Simulation summary

- MgVRu2 (P4/mmm, No. 123), Mössbauer hyperfine parameters of 99Ru: DFT-r2SCAN isomer shift (IS) at the Ru site relative to Ru metal -0.11 mm/s, quadrupolar coupling constant at the Ru nucleus -0.14 mm/s, V_zz(Ru) -1.80 ×10²¹ V/m², η_Q(Ru) 0.00
- Na2MnRuO6 (P21/c, No. 14), Mössbauer hyperfine parameters of 99Ru: DFT-r2SCAN isomer shift (IS) at the Ru site relative to Ru metal 0.24 mm/s, quadrupolar coupling constant at the Ru nucleus 0.08 mm/s, V_zz(Ru) 1.07 ×10²¹ V/m², η_Q(Ru) 0.29